First-principles data

Compound, Symmetry, System, Functional, Result
MnGaGe, P4/nmm, "Ta substituting for Ge, 1 in 8", r²SCAN, average DOS within approximately ±0.4 eV of the Fermi level 0.463 states/eV per atom; spin polarization ratio near the Fermi energy -21.89 %; total magnetization of the cell 23.94 μB; largest on-site spin moment 3.520 μB
Rb2PBr5, I4mm, -, GGA-PBEsol, average volume per atom 34.4 Å^3/atom